Calculated properties

| Compound | Space group | System | Method | Remark | Result |
|---|---|---|---|---|---|
| HfZrO4 | Pmmn | +1.6% biaxial strain in the (001) plane | PBE | - | energy difference ΔE with respect to the unstrained lattice 9.237 meV atom⁻¹; mean biaxial stress (tension positive) 8.316 GPa |
| ThV2H2 | P6/mmm, #191 | - | PET-OMat-S (machine-learned potential) | - | bulk elastic modulus 96 GPa |
| KBiGe2P4 | I-4, #82 | - | PBE | - | atomic volume 24.6 A^3/atom |
| TiPtS4 | P3m1, #156 | keeping the SnPtS4 lattice | PBE+D3(BJ) | doubtful: the gap is so narrow that the bands may be crossed or inverted | calculated lowest direct band-gap energy E_dir 0.174 eV |
| cubic sodium tantalate | Pm-3m, #221 | at p = 4 GPa | LDA | doubtful | m_h* (harmonic average over directions) 1.570 m_0 |
| Na2KScF6 | Fm-3m, #225 | - | PBEsol | - | calculated lowest direct band-gap energy E_dir 5.176 eV |
| ZrAgSi2 | P4/nmm, #129 | under +5.4% shear between [110] and [001] | PET-OMat-S (machine-learned potential) | - | energy difference ΔE with respect to the unstrained lattice 11.39 meV atom⁻¹; σ_shear 3.904 GPa |
| Sr2MnCoO6 | P4/mmm, #123 | - | PBE | - | a-axis lattice constant 3.805 Å; unit-cell parameter c 7.820 Å; ρ 5.648 g/cm3; average nearest-neighbour interatomic distance 2.063 Å |